Calculations on the 121Sb Mössbauer spectrum of Rb2KGaSb2 (Ibam) with r2SCAN+rVV10 yield a δ(Sb) relative to InSb of 0.56 mm/s, an electric quadrupole interaction parameter eQV_zz for antimony of 11.48 mm/s, an electric field gradient V$_{zz}$ at Sb of -26.2 ×10²¹ V/m² and a η$_{Q}$(Sb) of 0.34.

Calculations on the 121Sb Mössbauer parameters of palladium platinum antimonide (Pd$_{2}$Pt$_{9}$Sb) (No. 123) with r2SCAN meta-GGA yield a δ(Sb) relative to InSb of 1.24 mm/s, an electric quadrupole interaction parameter eQV_zz for antimony of 0.98 mm/s, an electric field gradient V$_{zz}$ at Sb of -2.23 ×10²¹ V/m² and a η$_{Q}$(Sb) of 0.00.

Calculations on the 121Sb Mössbauer spectrum of ZrIrSb (F-43m) with r2SCAN meta-GGA yield a δ(Sb) relative to InSb of 2.61 mm/s and an electric quadrupole interaction parameter eQV_zz for antimony of 0.00 mm/s.

With r2SCAN meta-GGA, we obtain for the 121Sb Mössbauer parameters of Zr$_{4}$C$_{2}$Sb (No. 63) a δ(Sb) relative to InSb of 1.85 mm/s, an electric quadrupole interaction parameter eQV_zz for antimony of 4.11 mm/s, an electric field gradient V$_{zz}$ at Sb of -9.37 ×10²¹ V/m² and a η$_{Q}$(Sb) of 0.44.

With r2SCAN+rVV10, we obtain for the 121Sb Mössbauer parameters of CdK$_{2}$SbH (No. 11) a δ(Sb) relative to InSb of 0.98 mm/s, an electric quadrupole interaction parameter eQV_zz for antimony of -4.05 mm/s, an electric field gradient V$_{zz}$ at Sb of 9.24 ×10²¹ V/m² and a η$_{Q}$(Sb) of 0.78.

Calculations on the 121Sb Mössbauer spectrum of Ba2MnSbSe5 (Cmc21) with r2SCAN+rVV10 yield a δ(Sb) relative to InSb of -6.79 mm/s, an electric quadrupole interaction parameter eQV_zz for antimony of 6.15 mm/s, an electric field gradient V$_{zz}$ at Sb of -14.0 ×10²¹ V/m² and a η$_{Q}$(Sb) of 0.14.

With r2SCAN+rVV10, we obtain for the 121Sb Mössbauer spectrum of ZnSb (Imm2) a δ(Sb) relative to InSb of -0.24 mm/s, an electric quadrupole interaction parameter eQV_zz for antimony of -14.59 mm/s, an electric field gradient V$_{zz}$ at Sb of 33.3 ×10²¹ V/m² and a η$_{Q}$(Sb) of 0.10.

Calculations on the 121Sb Mössbauer spectrum of Sc12Ni5Sb (Immm) with r2SCAN meta-GGA yield a δ(Sb) relative to InSb of 1.97 mm/s, an electric quadrupole interaction parameter eQV_zz for antimony of -2.38 mm/s, an electric field gradient V$_{zz}$ at Sb of 5.42 ×10²¹ V/m² and a η$_{Q}$(Sb) of 0.13.

Calculations on the 121Sb Mössbauer spectrum of SbAsO4 (P21/c) with r2SCAN meta-GGA yield a δ(Sb) relative to InSb of -8.19 mm/s, an electric quadrupole interaction parameter eQV_zz for antimony of 11.43 mm/s, an electric field gradient V$_{zz}$ at Sb of -26.1 ×10²¹ V/m² and a η$_{Q}$(Sb) of 0.34.

Calculations on the 121Sb Mössbauer spectrum of CaPd2Sb (Pnma) with r2SCAN meta-GGA yield a δ(Sb) relative to InSb of 2.13 mm/s, an electric quadrupole interaction parameter eQV_zz for antimony of -6.34 mm/s, an electric field gradient V$_{zz}$ at Sb of 14.5 ×10²¹ V/m² and a η$_{Q}$(Sb) of 0.29.

Calculations on the 121Sb Mössbauer spectrum of Sn4SbSe7 (Cm) with r2SCAN+rVV10 yield a δ(Sb) relative to InSb of -6.07 mm/s, an electric quadrupole interaction parameter eQV_zz for antimony of 2.88 mm/s, an electric field gradient V$_{zz}$ at Sb of -6.57 ×10²¹ V/m² and a η$_{Q}$(Sb) of 0.18.

With r2SCAN meta-GGA, we obtain for the 121Sb Mössbauer parameters of nickel iridium antimonide (Ni$_{2}$IrSb$_{6}$) (No. 162) a δ(Sb) relative to InSb of -0.48 mm/s, an electric quadrupole interaction parameter eQV_zz for antimony of -8.23 mm/s, an electric field gradient V$_{zz}$ at Sb of 18.8 ×10²¹ V/m² and a η$_{Q}$(Sb) of 0.27.

With r2SCAN meta-GGA, we obtain for the 121Sb Mössbauer parameters of V$_{2}$TlSbO$_{8}$ (No. 62) a δ(Sb) relative to InSb of 8.99 mm/s, an electric quadrupole interaction parameter eQV_zz for antimony of -0.54 mm/s, an electric field gradient V$_{zz}$ at Sb of 1.24 ×10²¹ V/m² and a η$_{Q}$(Sb) of 0.25.

Calculations on the 121Sb Mössbauer parameters of filled skutterudite Os$_{4}$SrSb$_{12}$ with r2SCAN meta-GGA yield a δ(Sb) relative to InSb of 0.00 mm/s, an electric quadrupole interaction parameter eQV_zz for antimony of 8.75 mm/s, an electric field gradient V$_{zz}$ at Sb of -20.0 ×10²¹ V/m² and a η$_{Q}$(Sb) of 0.43.

With r2SCAN meta-GGA, we obtain for the 121Sb Mössbauer parameters of yttrium iron antimonide (Y$_{4}$FeSb) (No. 15) a δ(Sb) relative to InSb of 1.44 mm/s, an electric quadrupole interaction parameter eQV_zz for antimony of -4.66 mm/s, an electric field gradient V$_{zz}$ at Sb of 10.6 ×10²¹ V/m² and a η$_{Q}$(Sb) of 0.01.

Calculations on the 121Sb Mössbauer spectrum of Pd6CuSb2 (C2/m) with r2SCAN meta-GGA yield a δ(Sb) relative to InSb of 1.83 mm/s, an electric quadrupole interaction parameter eQV_zz for antimony of -2.13 mm/s, an electric field gradient V$_{zz}$ at Sb of 4.85 ×10²¹ V/m² and a η$_{Q}$(Sb) of 0.48.